First-principles data

Task: estimate the ωB97M-V/C-PCM//B3LYP-D4 result for the aqueous cleavage of the Si-O bond of SiH(SiH3)2-OH (a cluster model of silicon) by HF2⁻ (plus 3 explicit H2O, etchant conc. 1 M, proceeding associatively) (remark: this method missed its lab check).
Answer: overall free-energy barrier ΔG‡ (25 °C, largest climb from the reactants or any earlier minimum) 52.3 kJ mol⁻¹ and common logarithm of the transition-state theory (TST) rate per bond per second in 1 molar etchant at 25 °C 3.6

Q: What does LC-ωPBE-D3(BJ)/SMD//B3LYP-D4 give for the combined attack of HF and H3O⁺ on a Si(OH)3-OSiH3 cluster representing SiO2 with Si–O bond rupture in aqueous medium (with 3 extra water molecules treated explicitly, 1 mol L⁻¹ preassembled etchant, via an associative pathway) (remark: this method missed its lab check)?
A: The overall free-energy barrier ΔG‡ (25 °C, largest climb from the reactants or any earlier minimum) is 67.4 kJ mol⁻¹ and the log10(k_Eyring/s⁻¹) per bond at 25 °C with 1 mol/L pre-associated etchant is 1.0.

Task: estimate the PBE0-D3(BJ)/SMD//B3LYP-D4 result for the aqueous cleavage of the Ga-N bond of Ga(OH)2(H2O)-NHGa(OH)2(H2O) (a cluster model of GaN) by H2PO4⁻ (3 further explicit waters, etchant at 1 mol/L, a path on which the metal first binds the new group) (remark: this method missed its lab check; the metal has fewer neighbors than in many solids, so may react far more easily than its film; the metal may hold too few waters; ωB97M-V's barriers on metals are below measured ones; forms with a further bridge, which can be much lower, were left out).
Answer: overall free-energy barrier ΔG‡ (25 °C, largest climb from the reactants or any earlier minimum) 61.9 kJ mol⁻¹ and common logarithm of the transition-state theory (TST) rate per bond per second in 1 molar etchant at 25 °C 2.0

Task: estimate the PBE0-D3(BJ)/SMD//B3LYP-D4 result for the aqueous reaction of water with the SiGe model cluster SiHF2-GeH3 that breaks the Si–Ge bond (associative pathway in pure water, 3 extra explicit H2O) (remark: this method missed its lab check; ωB97M-V's barriers for Ge and SiGe are far above those from measured etch rates).
Answer: overall free-energy barrier ΔG‡ (25 °C, largest climb from the reactants or any earlier minimum) 65.1 kJ mol⁻¹ and log10 of the Eyring rate constant per bond (s⁻¹) in pure water at 25 °C 1.4

Task: estimate the LC-ωPBE-D3(BJ)/SMD//B3LYP-D4 result for Si-H cleavage by OH⁻(aq) in SiH(SiH3)2-H (cluster model for Si) (4 extra explicit H2O, [etchant] = 1 M, associative alternative to the lowest pathway found) (remark: this method missed its lab check).
Answer: overall free-energy barrier ΔG‡ (25 °C, largest climb from the reactants or any earlier minimum) 77.0 kJ mol⁻¹

Task: estimate the LC-ωPBE-D3(BJ)/SMD//B3LYP-D4 result for the aqueous reaction Si(CH3)2(OH)-OSi(OH)3 + H2O (Si–O cleavage, low-k organosilicate cluster model) (associative pathway in pure water, 3 extra explicit H2O) (remark: this method missed its lab check).
Answer: overall free-energy barrier ΔG‡ (25 °C, largest climb from the reactants or any earlier minimum) 130.2 kJ mol⁻¹ and log10 of the Eyring rate constant per bond (s⁻¹) in pure water at 25 °C -10.0

Task: estimate the ωB97M-V/SMD//B3LYP-D4 result for the aqueous cleavage of the Si-Si bond of SiH2(OH)-SiH2PH2 (a cluster model of phosphorus-doped silicon) by HF2⁻ (plus 3 explicit H2O, etchant conc. 1 M, proceeding associatively) (remark: this method missed its lab check).
Answer: overall free-energy barrier ΔG‡ (25 °C, largest climb from the reactants or any earlier minimum) 66.8 kJ mol⁻¹, common logarithm of the transition-state theory (TST) rate per bond per second in 1 molar etchant at 25 °C 1.1 and log_10 of the second-order transition-state theory rate constant per bond in M⁻¹ s⁻¹ (25 °C, dilute limit) 1.1

Task: estimate the r²SCAN-D4/SMD//B3LYP-D4 result for the aqueous cleavage of the Nb-O bond of NbO(OH)2-ONbO(OH)2 (a cluster model of Nb2O5) by H2O2 (keeping its O-O bond) (3 further explicit waters, etchant at 1 mol/L, a path on which the metal first binds the new group) (remark: this method missed its lab check; the metal has fewer neighbors than in many solids, so may react far more easily than its film; the metal may hold too few waters; ωB97M-V's barriers on metals are below measured ones; forms with a further bridge, which can be much lower, were left out).
Answer: overall free-energy barrier ΔG‡ (25 °C, largest climb from the reactants or any earlier minimum) 10.5 kJ mol⁻¹ and common logarithm of the transition-state theory (TST) rate per bond per second in 1 molar etchant at 25 °C 10.9

Q: What does ωB97M-V/C-PCM//B3LYP-D4 give for Si-O bond breaking (Ga silicate cluster: Si(OH)3-OGa(OH)2(H2O), etching species: HF2⁻, solvent: water) (3 extra explicit H2O, [etchant] = 1 M, associative alternative to the lowest pathway found) (remark: this method missed its lab check; the metal has fewer neighbors than in many solids, so may react far more easily than its film; the metal may hold too few waters; forms with a further bridge, which can be much lower, were left out)?
A: The overall free-energy barrier ΔG‡ (25 °C, largest climb from the reactants or any earlier minimum) is 44.8 kJ mol⁻¹.

Task: estimate the DLPNO-CCSD(T)/CBS//B3LYP-D4 plus ωB97M-V/SMD solvation result for the aqueous cleavage of the Si-F bond of Si(OSiH3)3-F (a cluster model of fluorinated SiO2) by acid hydrolysis with H3O⁺ (3 extra explicit H2O, [etchant] = 1 M, associative alternative to the lowest pathway found) (remark: this method missed its lab check; probably too high, as the hydronium must stay beside the bond).
Answer: overall free-energy barrier ΔG‡ (25 °C, largest climb from the reactants or any earlier minimum) 126.0 kJ mol⁻¹

Task: estimate the ωB97M-V/C-PCM//B3LYP-D4 result for Si–O bond cleavage in SiH2(OH)–OSiH3 (HSQ cluster model) by H3PO4 in aqueous solution (plus 3 explicit H2O, etchant conc. 1 M, proceeding associatively) (remark: this method missed its lab check).
Answer: overall free-energy barrier ΔG‡ (25 °C, largest climb from the reactants or any earlier minimum) 61.6 kJ mol⁻¹ and common logarithm of the transition-state theory (TST) rate per bond per second in 1 molar etchant at 25 °C 2.0

Task: estimate the PBE0-D3(BJ)/SMD//B3LYP-D4 result for the aqueous cleavage of the Ge-O bond of Ge(GeH3)3-OH (a cluster model of germanium) by HF with H3O⁺ (with 3 extra water molecules treated explicitly, 1 mol L⁻¹ preassembled etchant, via an associative pathway) (remark: this method missed its lab check).
Answer: overall free-energy barrier ΔG‡ (25 °C, largest climb from the reactants or any earlier minimum) 20.3 kJ mol⁻¹ and log10(k_Eyring/s⁻¹) per bond at 25 °C with 1 mol/L pre-associated etchant 9.2

Q: What does PBE0-D3(BJ)/SMD//B3LYP-D4 give for the aqueous cleavage of the Mo-O bond of MoO2(OH)-OMoO2OH (a cluster model of MoO3) by acid hydrolysis with H3O⁺ (3 further explicit waters, etchant at 1 mol/L, hydrolysis) (remark: this method missed its lab check; rough, as its top isn't a saddle; probably too high, as the hydronium must stay beside the bond; the metal has fewer neighbors than in many solids, so may react far more easily than its film; the metal may hold too few waters; ωB97M-V's barriers on metals are below measured ones; forms with a further bridge, which can be much lower, were left out)?
A: The overall free-energy barrier ΔG‡ (25 °C, largest climb from the reactants or any earlier minimum) is 48.6 kJ mol⁻¹ and the common logarithm of the transition-state theory (TST) rate per bond per second in 1 molar etchant at 25 °C is 4.3.

Task: estimate the ωB97M-V/SMD//B3LYP-D4 result for the aqueous cleavage of the Si-F bond of Si(OH)3-F by OH⁻ (3 further explicit waters, etchant at 1 mol/L, associative path) (remark: this method missed its lab check).
Answer: overall free-energy barrier ΔG‡ (25 °C, largest climb from the reactants or any earlier minimum) 47.8 kJ mol⁻¹, common logarithm of the transition-state theory (TST) rate per bond per second in 1 molar etchant at 25 °C 4.4 and log_10 of the second-order transition-state theory rate constant per bond in M⁻¹ s⁻¹ (25 °C, dilute limit) 8.7

Q: What does r²SCAN-D4/SMD//B3LYP-D4 give for the aqueous cleavage of the Zr-O bond of Zr(OH)3-OZr(OH)3 (a cluster model of ZrO2) by NH2OH (by its O) (3 further explicit waters, etchant at 1 mol/L, direct path with no adduct) (remark: this method missed its lab check; the metal has fewer neighbors than in many solids, so may react far more easily than its film; the metal may hold too few waters; ωB97M-V's barriers on metals are below measured ones; forms with a further bridge, which can be much lower, were left out)?
A: The overall free-energy barrier ΔG‡ (25 °C, largest climb from the reactants or any earlier minimum) is 47.2 kJ mol⁻¹ and the common logarithm of the transition-state theory (TST) rate per bond per second in 1 molar etchant at 25 °C is 4.5.

Task: estimate the ωB97M-V/C-PCM//B3LYP-D4 result for the aqueous cleavage of the Ge-O bond of Ge(OH)3-OGe(OH)3 (a cluster model of GeO2) by NH3 (3 further explicit waters, etchant at 1 mol/L, associative path) (remark: this method missed its lab check).
Answer: overall free-energy barrier ΔG‡ (25 °C, largest climb from the reactants or any earlier minimum) 57.4 kJ mol⁻¹ and common logarithm of the transition-state theory (TST) rate per bond per second in 1 molar etchant at 25 °C 2.7

Q: What does ωB97M-V/SMD//B3LYP-D4 give for Si–O bond cleavage in Si(OSiH3)(OH)F-OSiH3 (a cluster model of SiO2) by HF in aqueous solution (plus 3 explicit H2O, etchant conc. 1 M, proceeding associatively) (remark: this method missed its lab check)?
A: The overall free-energy barrier ΔG‡ (25 °C, largest climb from the reactants or any earlier minimum) is 44.7 kJ mol⁻¹, the common logarithm of the transition-state theory (TST) rate per bond per second in 1 molar etchant at 25 °C is 5.0 and the log_10 of the second-order transition-state theory rate constant per bond in M⁻¹ s⁻¹ (25 °C, dilute limit) is 5.0.

Task: estimate the LC-ωPBE-D3(BJ)/SMD//B3LYP-D4 result for the aqueous cleavage of the In-P bond of In(OH)2(H2O)-PH2 (a cluster model of InP) by acetic acid (3 further explicit waters, etchant at 1 mol/L, an alternative to the lowest path found, a path on which the metal first binds the new group) (remark: this method missed its lab check; the metal has fewer neighbors than in many solids, so may react far more easily than its film; the metal may hold too few waters; ωB97M-V's barriers on metals are below measured ones).
Answer: overall free-energy barrier ΔG‡ (25 °C, largest climb from the reactants or any earlier minimum) 89.4 kJ mol⁻¹

Task: estimate the ωB97M-V/SMD//B3LYP-D4 result for the aqueous oxidation of the Ge-Si bond of GeF3-SiH3 (a cluster model of SiGe) by peracetic acid (3 further explicit waters, etchant at 1 mol/L, multistep oxidation) (remark: this method missed its lab check; ωB97M-V's barriers for Ge and SiGe are far above those from measured etch rates).
Answer: overall free-energy barrier ΔG‡ (25 °C, largest climb from the reactants or any earlier minimum) 77.9 kJ mol⁻¹ and common logarithm of the transition-state theory (TST) rate per bond per second in 1 molar etchant at 25 °C -0.9

Q: What does r²SCAN-D4/SMD//B3LYP-D4 give for the aqueous cleavage of the Ga-N bond of Ga(OH)2(H2O)-NHGa(OH)2(H2O) (a cluster model of GaN) by HF2⁻ with NH4⁺ (3 further explicit waters, etchant at 1 mol/L, its parts already together, a path on which the metal first binds the new group) (remark: this method missed its lab check; the metal has fewer neighbors than in many solids, so may react far more easily than its film; the metal may hold too few waters; ωB97M-V's barriers on metals are below measured ones; forms with a further bridge, which can be much lower, were left out)?
A: The largest free energy barrier at 25 °C measured from the reactants or any preceding on- or off-pathway minimum is 66.3 kJ mol⁻¹ and the log10(k_Eyring/s⁻¹) per bond at 25 °C with 1 mol/L pre-associated etchant is 1.2.

Q: What does LC-ωPBE-D3(BJ)/SMD//B3LYP-D4 give for the aqueous cleavage of the Si-O bond of SiF3-OSi(OH)3 (a cluster model of SiO2) by water (helped by NH4⁺) (3 extra explicit H2O, [etchant] = 1 M, associative alternative to the lowest pathway found) (remark: this method missed its lab check)?
A: The overall free-energy barrier ΔG‡ (25 °C, largest climb from the reactants or any earlier minimum) is 44.3 kJ mol⁻¹.

Q: What does LC-ωPBE-D3(BJ)/SMD//B3LYP-D4 give for Si–N bond cleavage by aqueous OH⁻ in the silicon nitride cluster model Si(OH)3-NH2 (plus 3 explicit H2O, etchant conc. 1 M, proceeding associatively) (remark: this method missed its lab check; ωB97M-V's Si-N barriers are far below those from measured etch rates)?
A: The overall free-energy barrier ΔG‡ (25 °C, largest climb from the reactants or any earlier minimum) is 48.3 kJ mol⁻¹ and the common logarithm of the transition-state theory (TST) rate per bond per second in 1 molar etchant at 25 °C is 4.3.

Q: What does ωB97M-V/C-PCM//B3LYP-D4 give for the rupture by the aqueous OH⁻ anion of the silicon-silicon bond in the Si(OSiH3)(SiH3)2-SiH3 cluster used to model silicon covered by its native oxide (plus 3 explicit H2O, etchant conc. 1 M, proceeding associatively) (remark: this method missed its lab check; rough, as its top isn't a saddle)?
A: The overall free-energy barrier ΔG‡ (25 °C, largest climb from the reactants or any earlier minimum) is 41.3 kJ mol⁻¹ and the common logarithm of the transition-state theory (TST) rate per bond per second in 1 molar etchant at 25 °C is 5.6.

Q: What does ωB97M-V/SMD//B3LYP-D4 give for oxidation by aqueous H2O2 of the Si–H bond in SiGeSn modeled as a Si(SiH3)(SnH3)(OH)–H cluster (one-step oxidation, [etchant] = 1 M, 3 extra explicit H2O) (remark: this method missed its lab check; B3LYP-D4 and ωB97M-V disagree, so the saddle may be misplaced; a lower path may exist; probably too high, as this functional overestimates saddles with a long O-O bond)?
A: The overall free-energy barrier ΔG‡ (25 °C, largest climb from the reactants or any earlier minimum) is 162.1 kJ mol⁻¹, the common logarithm of the transition-state theory (TST) rate per bond per second in 1 molar etchant at 25 °C is -15.6 and the log_10 of the second-order transition-state theory rate constant per bond in M⁻¹ s⁻¹ (25 °C, dilute limit) is -15.6.

Task: estimate the DLPNO-CCSD(T)/CBS//B3LYP-D4 plus ωB97M-V/SMD solvation result for the aqueous cleavage of the Si-F bond of Si(OSiH3)(OH)2-F (a cluster model of fluorinated SiO2) by water (associative pathway in pure water, 3 extra explicit H2O) (remark: this method missed its lab check).
Answer: overall free-energy barrier ΔG‡ (25 °C, largest climb from the reactants or any earlier minimum) 84.4 kJ mol⁻¹ and log10 of the Eyring rate constant per bond (s⁻¹) in pure water at 25 °C -2.0

Task: estimate the PBE0-D3(BJ)/SMD//B3LYP-D4 result for hydrolytic Si–O scission aided by H3PO4(aq) in the Si(CH3)2(OH)-OSi(OH)3 cluster representing a low-k SiCOH dielectric (plus 3 explicit H2O, etchant conc. 1 M, proceeding associatively) (remark: this method missed its lab check).
Answer: overall free-energy barrier ΔG‡ (25 °C, largest climb from the reactants or any earlier minimum) 103.4 kJ mol⁻¹ and common logarithm of the transition-state theory (TST) rate per bond per second in 1 molar etchant at 25 °C -5.3

Task: estimate the PBE0-D3(BJ)/SMD//B3LYP-D4 result for H3O⁺-assisted hydrolysis of Si(OH)3–OSiH3 (a cluster mimicking SiO2) at the Si–O bond in water (plus 3 explicit H2O, etchant conc. 1 M, proceeding associatively) (remark: this method missed its lab check; probably too high, as the hydronium must stay beside the bond).
Answer: overall free-energy barrier ΔG‡ (25 °C, largest climb from the reactants or any earlier minimum) 86.2 kJ mol⁻¹ and common logarithm of the transition-state theory (TST) rate per bond per second in 1 molar etchant at 25 °C -2.3

Q: What does PBE0-D3(BJ)/SMD//B3LYP-D4 give for SiF3–OSi(OH)3 + H2O (aqueous Si–O cleavage assisted by H2SO4, SiO2 cluster model) (with 3 extra water molecules treated explicitly, 1 mol L⁻¹ preassembled etchant, via an associative pathway) (remark: this method missed its lab check)?
A: The overall free-energy barrier ΔG‡ (25 °C, largest climb from the reactants or any earlier minimum) is 51.4 kJ mol⁻¹ and the log10(k_Eyring/s⁻¹) per bond at 25 °C with 1 mol/L pre-associated etchant is 3.8.

Q: What does PBE0-D3(BJ)/SMD//B3LYP-D4 give for the aqueous cleavage of the Si-N bond of SiCl(OH)2-NHSiH3 (a cluster model of nitride with leftover Cl) by HF (plus 3 explicit H2O, etchant conc. 1 M, proceeding associatively) (remark: this method missed its lab check; ωB97M-V's Si-N barriers are far below those from measured etch rates)?
A: The overall free-energy barrier ΔG‡ (25 °C, largest climb from the reactants or any earlier minimum) is 44.7 kJ mol⁻¹ and the common logarithm of the transition-state theory (TST) rate per bond per second in 1 molar etchant at 25 °C is 5.0.

Q: What does ωB97M-V/SMD//B3LYP-D4 give for the aqueous oxidation of the Si-Ge bond of SiH-Ge at a corner of a ten-atom cage cut from silicon and capped with H, as on a (111) face, with Si elsewhere (a cluster model of SiGe) by H2O2 (3 additional explicit water molecules, 1 M etchant, single-step oxidation, alternative to the lowest pathway found) (remark: this method missed its lab check; ωB97M-V's barriers for Ge and SiGe are far above those from measured etch rates)?
A: The overall free-energy barrier ΔG‡ (25 °C, largest climb from the reactants or any earlier minimum) is 140.1 kJ mol⁻¹.

Q: What does LC-ωPBE-D3(BJ)/SMD//B3LYP-D4 give for the aqueous cleavage of the Zn-O bond of Zn(OH)(H2O)2-OZn(OH)(H2O)2 (a cluster model of an oxide of In, Ga, Zn or Sn, such as IGZO or ITO) by water (microsolvated by 3 additional waters, hydrolysis in pure water) (remark: this method missed its lab check; the metal has fewer neighbors than in many solids, so may react far more easily than its film; the metal may hold too few waters; ωB97M-V's barriers on metals are below measured ones; forms with a further bridge, which can be much lower, were left out)?
A: The overall free-energy barrier ΔG‡ (25 °C, largest climb from the reactants or any earlier minimum) is 39.1 kJ mol⁻¹ and the log10 of the Eyring rate constant per bond (s⁻¹) in pure water at 25 °C is 5.9.

Task: estimate the r²SCAN-D4/SMD//B3LYP-D4 result for the aqueous reaction of water with the GeSn model cluster GeH3-SnH3 that breaks the Ge–Sn bond (direct pathway with no adduct intermediate, in pure water, 3 extra water molecules treated explicitly) (remark: this method missed its lab check).
Answer: overall free-energy barrier ΔG‡ (25 °C, largest climb from the reactants or any earlier minimum) 129.4 kJ mol⁻¹ and log10 of the Eyring rate constant per bond (s⁻¹) in pure water at 25 °C -9.9